BN [F-43m], C on B's site, charge 0, spin 1/2, about C3v symmetry, nucleus: B with 4 N at 1.55 to 1.56 Å, 2.35 Å from the atom with the most spin, mean of 3 alike by DD-PBE0 on HSE06 geometries (remark: this charge is never the stable one) => isotropic ¹¹B hyperfine coupling constant 17.8 MHz, dipolar hyperfine coupling T of ¹¹B (A∥ = a_iso + 2T) 1.22 MHz, C_Q(¹¹B) 0.23 MHz, atomic spin population (Voronoi partitioning) 0.020 electrons